Computed values

| formula | system | theory | remark | result |
|---|---|---|---|---|
| NiSi₂ (nickel disilicide) | densely packed, square-faceted A step on the (111) facet, fluorite phase, stoichiometric step one trilayer high, modelled on the unreconstructed (335) vicinal surface with 12.1 Å wide terraces capped by a full Si–Ni–Si trilayer, edge termination favoured by PBEsol at midpoint chemical potentials, minimum coordination 5 at Si | RPBE on rescaled PBEsol geometries | such dipoles came out smaller than the few measured ones | step dipole moment per period (positive if it lowers the work function) -0.246 D |
| Mo(110)-(2×1) with 0.5 ML of O in threefold hollow sites | surface Mo atom (bonded to H, O and 10 Mo; 1.1 Å below the adsorbate-free surface's top heavy atom; one of 2 alike) beside intact adsorbed trisilylamine, areal coverage of 0.89 per square nanometer | r2SCAN ΔSCF on r2SCAN+rVV10 geometries | its lab check passed, but had no case like this; at best metastable, as a reacted form is lower | core-level Mo 3d5/2 binding energy (from the Fermi level, calibrated to one measured line) 228.02 eV; core-level Mo 3d5/2 binding-energy shift (relative to the substrate's own line) 0.12 eV; initial-state part of the Mo 3d5/2 shift (relative to the substrate's own line) 0.26 eV; final-state (screening) part of the Mo 3d5/2 shift (relative to the substrate's own line) -0.14 eV |
| bare InP(110) | C atom (bonded to O and 2 C; one of 2 alike) of intact adsorbed acetylacetone (enol), coverage 0.68 per nm² | r2SCAN on r2SCAN+rVV10 geometries | less sure, as electrons probably drifted into a level that the hole pulls down | Bader charge of C (with the core hole, counting its charge) -0.39 e; adsorbate's gain of Bader electrons with the core hole (which overstates the charge transfer) 0.59 |
| the gas-phase dissociation BrO2 → BrO + O | - | B2GP-PLYP-D3(BJ)//ωB97X-D3(BJ) | not checked against measurements | bond dissociation energy at 0 K 2.14 eV |